Simulation summary

GGA-PBEsol gives orthorhombic HfIr₂ [Cmmm, No. 65] a formation enthalpy of -0.84 eV per atom. OFR2 predicts that monoclinic SnTaNbO₆ [Cm, No. 8] has a formation enthalpy of -2.46 eV per atom.